Calculations on Zr2GeSi3N8 (Pm) with DFT-PBEsol (remark: doubtful: the cell and its end members may not have kept one structure) yield a Ge3Si3N8–Zr3Si3N8 mixing energy (Pm endmembers as reference) of -10.22 meV atom⁻¹.

With PW91, we obtain for ZrGe2Si3N8 (Pm) (remark: doubtful: it includes the strain energy of another functional's geometry) a Ge3Si3N8–Zr3Si3N8 mixing energy (Pm endmembers as reference) of 24.87 meV atom⁻¹.